monoclinic HfO2 [P21/c], interstitial W
functional: DD-RSH-CAM
remark: a lower state may be missing; this method missed its lab check on levels
luminescence band width at 300 K for capture of a hole by the defect with charge +2: 0.63 eV

wurtzite polymorph of AlN with P substituting for 4.17 of every 100 anions, relaxed lattice, Al48P2N46 simulation cell
functional: r2SCAN+rVV10
average QTAIM atomic charge of Al: 2.49 e
average QTAIM atomic charge of N: -2.50 e
average QTAIM atomic charge of P: -2.38 e

gaseous Fe(O2CH)2, name: bis(formato)iron
functional: B2GP-PLYP-D3(BJ)//ωB97X-D3(BJ)
remark: not checked against measurements; the double hybrid and the other functionals disagree; spin-contaminated; an electronic state is unsure
EA_v: -0.20 eV

tetragonal (P42/nmc) HfO2 with Zr on 50% of the cation sites, the dopants occupying adjacent cation planes in turn, normal to the b axis of the polar phase, relaxed lattice, Hf16Zr16O64 simulation cell
functional: DFT-HSE06
remark: not checked against measurements
⟨ε_∞⟩: 4.60

Ti-alloyed polar Pca2₁ Hf0.5Zr0.5O2 with Ti on 6.25% of cation sites, (001) growth plane, +2% biaxial strain, disorder represented by a single quasi-random Hf15Zr15Ti2O64 supercell
functional: DFT-PBEsol
remark: not checked against measurements
tr(ε^S)/3 (static, relative): 29.1
out-of-plane static dielectric constant at fixed strain: 29.7
⟨ε_∞⟩: 5.43
static relative permittivity ε_r along the long axis a at constant strain: 23.9
b-axis static k value at fixed strain: 33.8
ε_33^S (static, polar axis c): 29.7

β-Si3N4(0001) with 6.0 F and 6.0 NH per nm², Al atom (in C4H10AlO; bonded to O and C, and to 2 F of the surface) of reacted AlMe2(OiPr) (split into C4H10AlFO (with F from the slab, on F) and CH3 (on Si)), adsorbed at a surface density of 0.67 × 10¹⁴ per cm²
functional: r2SCAN+rVV10
remark: other products may be lower
bond distance R(Al–O): 1.72 Å
bond distance R(Al–C): 1.94 Å
minimum Al–F bond distance to the substrate: 1.68 Å
d_max(Al–F_surf): 1.89 Å
vertical position with respect to the top non-H surface atom prior to adsorption: 1.8 Å

amorphous InGaZnO4 cooled from the melt at 3 K/ps, O atom (bonded to 1 In, 1 Ga and 1 Zn; 2.91 Å from the defect) at interstitial H (charge -1; as H on metal; nearest metals Zn at 1.7 Å, In at 2.0 Å, Ga at 2.4 Å, Zn at 3.0 Å and Ga at 3.1 Å)
functional: DFT-r2SCAN
remark: not checked against measurements; a learned potential made the glass; usually not the lowest form at this charge; without the cell's charged background, about 0.2 eV higher per unit of positive charge; with the core hole its sign may differ
initial-state O 1s core-level shift (CLS) from the mean O binding energy in the defect-free film: -0.37 eV
ΔE_B(O 1s, initial state) with respect to the same site in the defect-free cell: -0.12 eV

H2 adsorbed on Ir(111), with a quarter layer of O in fcc hollows (2×2), coverage 0.98 per nm², reacted: split into 2 × H (on Ir), 1 H-H bond opened
functional: r2SCAN+rVV10
nonlocal dispersion component of E_ads: -0.09 eV

α-cristobalite SiO2(101) surface with a coverage of 4.9 Cl/nm², etch step (*O)3SiCl + HF(g) → (*O)3SiF + HCl(g) (HF replacing Cl), supercell cross-section 1.63 nm²
functional: HSE06-D3(BJ)//r2SCAN+rVV10 with a ωB97M-V cluster correction
remark: not checked against measurements
reactant adsorption energy (negative if bound): -0.18 eV
E_rxn (non-interacting products minus non-interacting reactants): -0.48 eV
adsorbed product complex energy with respect to the isolated reactants: -0.69 eV
energy required to desorb the volatile reaction product: 0.21 eV

ligand exchange between Co(CH2CHCH2)(CO)3 and SiH3N(CH3)2 to give Co(N(CH3)2)(CO)3 and SiH3CH2CHCH2 in the gas phase
functional: ωB97M-V//ωB97X-D3(BJ)
remark: not checked against measurements; a ground state's spin is unsure
enthalpy of reaction at 298 K: 102.8 kJ mol⁻¹
Δ_rG(100 °C, 1 bar): 83.5 kJ mol⁻¹
Δ_rG(200 °C, 1 bar): 79.0 kJ mol⁻¹
Δ_rG(300 °C, 1 bar): 74.4 kJ mol⁻¹
Δ_rG(400 °C, 1 bar): 70.0 kJ mol⁻¹

thermal ALD of Mo on Mo(321) from Mo((CH3)3CN)2(N(CH3)2)2, then O3, then H2, doses: 10 Pa for 2 s then 100 Pa for 10 s then 100 Pa for 10 s, with 5 s purges
functional: a mean-field microkinetic model on r2SCAN+rVV10//rev-vdW-DF2 (worse than guessing on published processes)
remark: this model missed its lab check; every site acts as a step edge in the model; the model has no sink for the precursor's carbon, so any that stays limits growth; saturation is unsure, as dense layers rebuild the surface; self-limited growth
net areal density of Mo atoms added per cycle at 400 °C: 0.79 atoms/nm²

I-covered Ag(111) at a coverage of 1.2 I atoms/nm², starting from the clean surface, 0.86 nm^2 surface supercell
functional: r2SCAN+rVV10
remark: from a provisional projection
average back-bond ICOHP to Ag before surface modification (bonds that stay intact, surface Ag that receives 1 added I): -0.62 eV
⟨ICOHP⟩ of intact Ag–Ag backbonds, after modification, surface Ag with 1 added I: -0.59 eV

amorphous phase of In-Ga-Zn-O with 1:3:2 cation stoichiometry, O atom (bonded to 2 Ga and 1 Zn; 3.72 Å from the defect) at interstitial H (charge -1; as a hydroxyl; nearest metals Zn at 2.4 Å, In at 2.7 Å, Ga at 2.7 Å, Zn at 2.7 Å and In at 2.8 Å)
functional: DFT-r2SCAN
remark: such values missed their lab check; a learned potential made the glass; metals trap two of the electrons, and in HSE06 such forms are almost never as stable as charge +1; includes a lasting rearrangement of the glass
¹⁷O NMR quadrupolar coupling parameter C_Q: -3.07 MHz
quadrupole asymmetry parameter η: 0.47

gaseous Ti(vinyl)4, name: tetravinyltitanium
functional: ωB97M-V//ωB97X-D3(BJ)
remark: not checked against measurements
vertical ionization energy: 9.32 eV
IP_ad (cation rearranges during geometry optimization): 4.98 eV
EA_v: 0.72 eV
electron affinity (adiabatic): 1.37 eV
vertical detachment energy of the anion: 1.75 eV

gas-phase electron-impact dissociative ionization RuF3(NH2) + e⁻ → F⁺ + RuF2(NH2) + 2e⁻
functional: CCSD(T)//ωB97X-D3(BJ)
remark: not checked against measurements; a ground state's spin is unsure
thermochemical threshold at 0 K: 20.87 eV

α-AlF3(01-12) at its fivefold site, reaction Al* + 3 F* + 3 HBr(g) → Al vacancy + AlBr3(g) + 3 HF(g) at a top Al atom (originally bonded to 5 F), 1.92 nm² cell
functional: ωB97M-V//r2SCAN+rVV10
remark: r2SCAN+rVV10 missed its lab check on which materials etch
overall reaction energy, normalized per atom removed: 6.12 eV